1. monoclinic hafnium(IV) oxide, B interstitial defect (B_i), net magnetization 0 μB (q = +3), 1 μB (q = +2), metastable geometry for q = +3: DD-r2SCAN (remark: one charge is never the lowest (negative U); the host also self-traps holes; such values missed their lab check) photoluminescence linewidth at 0 K for recombination of a valence-band hole with the defect in charge state +2 0.73 eV